orthorhombic Pt₃Rh₂Al intermetallic (space group Cmmm) by DFT (r2SCAN) -> average DOS within approximately ±0.4 eV of the Fermi level 1.077 states/eV per atom, Hill-averaged shear modulus G_H 95.20 GPa, Young's modulus (Voigt–Reuss–Hill average) 253.5 GPa, Voigt-Reuss-Hill Poisson ratio ν_VRH 0.331, longitudinal sound speed in the polycrystalline material 4.906 km/s, aggregate shear-wave velocity V_S 2.464 km/s
orthorhombic silver aluminum fluoride Ag₃AlF₈ (space group C222), under uniaxial strain of -2% in the [100] direction by DFT (PBEsol) -> average DOS within approximately ±0.4 eV of the Fermi level 0.519 states/eV per atom, strain-induced change in total energy 0.828 meV atom⁻¹, uniaxial normal stress (compression negative) -0.556 GPa
CoPt3 (space group Pm-3m), spins up-up-down-down by DFT (LDA) -> average DOS within approximately ±0.4 eV of the Fermi level 1.540 states/eV per atom, maximum atom-resolved spin moment 1.796 μ_B, energy relative to the state initialized with parallel spins 63.32 meV per Co atom; vs expt.: CoPt3 (L1_2 ordered, Pm-3m): ordered moment = 1.64 μB (for Co, bulk, chemically ordered, polarized neutron scattering)
orthorhombic ordered NbW₀.₅Mo₀.₅O₄ (space group Cmmm) by DFT (PBEsol) -> average DOS within approximately ±0.4 eV of the Fermi level 0.459 states/eV per atom, spin polarization ratio near the Fermi energy -1.95 %, maximum atom-resolved spin moment 0.362 μ_B